| Crystal | Space group | Case | Theory | Remark | Result |
|---|---|---|---|---|---|
| Pb2HgS3(100) surface | C2/m, no. 12 | 12.0 Å thick film | LDA | - | calculated band gap 1.04 eV |
| BaPdIn(001) surface | C2/m, no. 12 | 5.7 Å thick film | r2SCAN | - | surface energy per unit area 0.45 J/m^2 |
| Ti5Ni5Ge6 | Pm | neutral Ti-on-Ni antisite (site 4 of 4), 32-atom cell, from the pure elements | PET-OMat-S (machine-learned potential) | - | ΔEf -0.77 eV |
| FeMoO4Cl | P4/nmm, no. 129 | isolated sheet, 1-layer | PBEsol+SOC | not the ground state | largest single-site spin moment (m_max) 3.848 μB; largest orbital moment magnitude on any atom 0.008 μB |